At the DFT (PBE) level, CsBiFeI7 (space group R3m) shows a net magnetic moment of 0.00 μB/atom.
According to r²SCAN+rVV10, Cs2F6Pb (space group P6_3mc) has a net magnetic moment of 0.00 μB/atom.
At the r²SCAN+rVV10 level, cadmium telluride (CdTe) (space group P4_2/mnm) shows a net magnetic moment of 0.00 μB/atom.
According to r2SCAN meta-GGA, costibite cobalt antimony sulfide has a net magnetic moment of 0.00 μB/atom.